DFT results

At the PET-MAD-S 1.6 (machine-learned potential) level, ZrMoSn₂S₈ (space group C2/m) shows a formation enthalpy of -0.84 eV/atom.

According to GGA-PBEsol, Ti₂Ag₂CoCuAl₂ (space group P4̄m2) has a VRH Poisson's ratio of 0.387, a polycrystalline longitudinal elastic wave velocity v_l of 5.254 km/s, a transverse elastic wave velocity in the polycrystal of 2.259 km/s and a θ_D from elastic constants of 312.4 K.

According to SevenNet-0 (machine-learned potential), strontium pyrotantalate (space group C2/m) has a formation enthalpy of -3.04 eV/atom.

According to PBE0, Zn3Ga3Si2TaO14 (space group P321) (on the lattice of Zn3Al3Si2TaO14) has a theoretical band gap E_g of 5.53 eV.

At the r²SCAN level, CaIn₂SnO₆ (space group R3̄) shows a formation enthalpy of -2.13 eV/atom.

According to r²SCAN, ordered ZnS₀.₂Te₀.₈ (space group R3̄m) has a reflectance at 589 nm of 33.77 %, a real refractive index (589 nm) of 3.631, an imaginary refractive index (589 nm) of 0.696, a real refractive index (193 nm) of 1.276 and an imaginary refractive index (193 nm) of 1.927.

According to SevenNet-l3i5 (machine-learned potential), Sr2Pt3AuGa4 (space group P-4m2) has a mean atomic volume of 20.8 A^3/atom.

According to v2-sregTM, Hf₄C₂AsSe (space group P6̄m2) has a theoretical band gap E_g of 0.00 eV.